Computed values

Within r2SCAN+rVV10//rev-vdW-DF2, the deposition of Mo(s) from MoF6(g) and 3/2 SiH4(g), releasing 3/2 SiF4(g) and 3 H2(g) (remark: this method missed its lab check, putting depositions too far uphill) is found to have an electronic energy of reaction of -6.76 eV, a reaction free energy ΔG(T = 200 °C, p_i = 1 bar for each gas) of -7.83 eV, a reaction free energy ΔG(T = 300 °C, p_i = 1 bar for each gas) of -8.04 eV and a reaction free energy ΔG(T = 400 °C, p_i = 1 bar for each gas) of -8.25 eV. (Zn, Ti)-codoped w-AlN with Zn on 16.7% and Ti on 16.7% of cation sites ((0001) film at -3% biaxial strain, one quasi-random Al32Zn8Ti8N48 cell) was studied in r2SCAN+rVV10 (remark: not checked against measurements), where its clamped static relative permittivity perpendicular to the c axis equals 9.54 and its low-frequency dielectric constant for E ∥ c, clamped cell equals 11.13. Ru growth on Ru(0001) by thermal ALD with alternating pulses of Ru(acac)2(CO)2 and CH3CH(CH3)OH (doses: 10 Pa for 2 s then 100 Pa for 10 s, with 5 s purges, acac: acetylacetonate) was studied in a mean-field microkinetic model on optB88-vdW//rev-vdW-DF2 (worse than guessing on published processes) (remark: this model missed its lab check; the model has no sink for the precursor's carbon, so any that stays limits growth; no growth of Ru, with solid C favoured; that may be false, as this functional puts deposition too far uphill), where its net growth per cycle (GPC) of Ru at 100 °C equals 0.00 atoms/nm², its net growth per cycle (GPC) of Ru at 200 °C equals 0.00 atoms/nm², its net growth per cycle (GPC) of Ru at 300 °C equals 0.00 atoms/nm² and its net growth per cycle (GPC) of Ru at 400 °C equals 0.00 atoms/nm². Within RPBE//r2SCAN+rVV10, the reaction O-Ti(NMe2)3* + H2O → O-Ti(NMe2)2(OH)* + HNMe2 (co-reactant's ligand exchange; following O-H* + Ti(NMe2)4 → O-Ti(NMe2)3* + HNMe2; the grafted Ti is bonded to one O of the surface) on OH-terminated anatase TiO2(001) with 4.7 terminal OH groups per nm² (1.28 nm² cell) (remark: not checked against measurements) is found to have an adsorption energy prior to reaction, negative for binding of -0.27 eV, an E_rxn (separated products vs. separated reactants) of -0.74 eV, a reaction energy ΔE, separated reactants → separated products, at the most favorable site found of -0.74 eV, an energy change from separated reactants to products still adsorbed on the surface of 0.06 eV and a desorption energy E_des (gaseous product) of -0.80 eV. An O atom (bonded to 2 In and 2 Zn at 2.05 to 2.26 Å) in amorphous InZnO_x (In/Zn = 2/1) (defect-free, quenched sample 2) was studied in r2SCAN with semicore states (remark: such values missed their lab check; a learned potential made the glass), where its ¹⁷O quadrupolar coupling constant C_Q equals -2.81 MHz. the S⁻ + ReS⁺ ion-pair channel of gas-phase ReS2 under electron impact was studied in ωB97M-V//ωB97X-D3(BJ) (remark: not checked against measurements), where its thermochemical threshold at 0 K equals 10.84 eV. Within PBEsol, (Sr, Ti)-codoped w-AlN with Sr on 4.17% and Ti on 4.17% of cation sites (stress-free, one quasi-random Al44Sr2Ti2N48 cell) is found to have a longitudinal wave velocity along the c axis at constant electric displacement of 9.94 km/s. Within B3LYP-D4/C-PCM, the aqueous cleavage of the Zn-O bond of Zn(OH)(H2O)2-OZn(OH)(H2O)2 (a cluster model of an oxide of In, Ga, Zn or Sn, such as IGZO or ITO) by H2SO4 (3 further explicit waters, etchant at 1 mol/L, its parts already together, a path on which the metal first binds the new group) (remark: this method missed its lab check; the metal has fewer neighbors than in many solids, so may react far more easily than its film; the metal may hold too few waters; ωB97M-V's barriers on metals are below measured ones; forms with a further bridge, which can be much lower, were left out) is found to have a Gibbs free energy increase at 25 °C between the two points that define the ωB97M-V barrier of 38.2 kJ/mol. MoO2Cl2 adsorbed on a full inhibitor layer of butanethiol (bound by BuSH + OH* → C4H9S* + H2O; 3.0 per nm²), less one molecule per cell, on hydroxylated monoclinic ZrO2(-111) facet bearing 4.5 bridging OH groups per square nanometer (1.33 nm² cell) was studied in transition-state theory on optB88-vdW//r2SCAN+rVV10 (remark: not checked against measurements; with estimated vibrations), where its Arrhenius activation energy E_a,des for desorption of the intact molecule, T = 400 °C equals 2.09 eV, its log10 k_des (k_des in s⁻¹) for desorption of the intact molecule at 250 °C equals -1.5, its log10 k_des (k_des in s⁻¹) for desorption of the intact molecule at 400 °C equals 3.0 and its log10 k_des (k_des in s⁻¹) for desorption of the intact molecule at 550 °C equals 5.9. Within r2SCAN on r2SCAN+rVV10 geometries, the reaction Si-O + NH3 → Si-NH2 + H-O of one molecule with one Si-O bond in Si2N2O (amorphous) (at one 1.61 Å bond picked as typical, with the attacked Si bonded to 1 O and 3 N, and the leaving O to 2 Si at an angle of 163° to the bond) (remark: barely checked against measurements; a learned potential made the glass; probably about 0.2 eV too low, to judge by coupled cluster on molecules; the highest of 2 saddles; a higher saddle may lie on the way) is found to have an E_TS (vs. free gas + empty glass) of 3.27 eV. Within r2SCAN+rVV10, the reaction SiH2Cl2(g) → SiH2Cl* + Cl* (dissociative adsorption) at the two atoms of one dimer (bare Si and bare Si) on otherwise hydrogen-terminated silicon (001)-(2×1) with one carbon atom just below the adsorption site (2.36 nm² cell) (remark: this method missed its lab check on barriers) is found to have an activation barrier from the adsorbed state of 0.05 eV, an E_TS − E(separated reactants) of -0.39 eV, a backward reaction barrier of 2.11 eV and an E_a,overall (largest energy increase from any state to a later one) of 0.05 eV. The reaction Hf(NMe2)4 → C8H23HfN4* + H* (by C-H scission; Hf(NMe2)4 = tetrakis(dimethylamido)hafnium) at a full inhibitor layer of isopropanol (bound by iPrOH → C3H7O* + ½ H2; 4.0 per nm²) on pristine W(110) (1.48 nm² cell, gas at 10 Pa) was studied in transition-state theory on optB88-vdW//r2SCAN+rVV10 (remark: not checked against measurements; assumes that the H is carried off; other bonds change too; with estimated vibrations), where its log10(net TOF / s⁻¹) at 150 °C, without competing reactions equals -14.5, its log10(net TOF / s⁻¹) at 250 °C, without competing reactions equals -13.0 and its log10(net TOF / s⁻¹) at 350 °C, without competing reactions equals -12.0.